DFT results

1. tetragonal Zr$_2$TaZn (P4/mmm): r2SCAN ΔH$_f$ -0.06 eV atom⁻¹
2. orthorhombic HfZr$_2$Rh$_3$ (Immm): r2SCAN D(E$_F$) with spin-orbit interaction 0.40 per eV per atom, cohesion energy calculated with SO coupling 6.41 eV atom⁻¹
3. cubic CaLaAgIn (F$\bar{4}$3m): r2SCAN intraband plasma frequency 3.99 eV, RMS Fermi velocity 4.89 ×10⁵ m/s, ρ$_0$ × λ 16.4 ×10⁻¹⁶ Ω m²
4. triclinic Li$_2$CuP$_4$O$_{12}$ (P$\bar{1}$): HSE06 largest unsigned sphere-projected magnetic moment among copper sites 0.78 μ_B
5. BaPdZnIn (R3m): r2SCAN reflectivity (450 nm) 32 %, reflectivity (550 nm) 67 %, reflectivity (633 nm) 66 %, reflectivity (650 nm) 65 %
6. monoclinic RbYSiO$_4$ (P2$_1$/m): r2SCAN average Bader charge of Rb 0.88 e, average Bader charge of Y 2.26 e, average Bader charge of Si 3.28 e, average Bader charge of O -1.60 e
7. monoclinic MgRuAl$_{11}$ (C2/m), 99Ru nuclear gamma resonance (NGR) spectrum: r2SCAN ruthenium isomer shift referenced to metallic ruthenium -0.38 mm/s, Mössbauer quadrupole coupling of ruthenium 0.07 mm/s
8. orthorhombic Sr$_2$CaPt (Cmcm): r2SCAN+rVV10 calculated band-gap energy 0.00 eV
9. orthorhombic CaMgOS (Pca2$_1$): r2SCAN calcium electric field gradient (V$_{zz}$) -2.36 ×10²¹ V/m², asymmetry parameter η of the Ca EFG tensor 0.95, magnitude of the Ca quadrupole coupling constant 2.33 MHz, position of the highest-frequency peak in the calcium NQR spectrum 0.451 MHz, magnesium electric field gradient (V$_{zz}$) 2.72 ×10²¹ V/m², asymmetry parameter η of the Mg EFG tensor 0.08
10. orthorhombic C$_5$H$_9$O$_4$PS (Pna2$_1$): r2SCAN+rVV10 phosphorus electric field gradient (V$_{zz}$) -6.63 ×10²¹ V/m², asymmetry parameter η of the P EFG tensor 0.08, sulfur electric field gradient (V$_{zz}$) 18.2 ×10²¹ V/m², asymmetry parameter η of the S EFG tensor 0.01, magnitude of the S quadrupole coupling constant 30.6 MHz, position of the highest-frequency peak in the sulfur NQR spectrum 15.3 MHz
11. orthorhombic Ti$_5$Ru$_6$As (Immm): r2SCAN mean ε2 over 800–2500 nm (interband only, no Drude term) 20
12. parawollastonite (CaSiO3) (P21/c): r2SCAN incompressibility 103 GPa [observed: CaSiO3 (perovskite, Pm-3m): bulk modulus = 236 GPa (X-ray diffraction compression)]
13. monoclinic HgP$_2$ (C2/m): HSE06 calculated band-gap energy 0.00 eV
14. BaMgAl3 (I-4m2): r2SCAN bare Drude plasma energy 3.86 eV, lowest of the three principal unscreened plasma energies 2.83 eV, lowest plasmon excitation energy 11.34 eV, solar absorptance of an opaque sample 43 %, visible light transmission (VLT) through a 10 nm film 19 %, spectral width of the indefinite-permittivity range 0.00 eV
15. monoclinic RbCuPuTeSe$_2$ (P2$_1$/m): HSE06 calculated band-gap energy 0.00 eV
16. triclinic KCu$_2$SnF$_8$ (P$\bar{1}$): HSE06 calculated min. direct gap 0.50 eV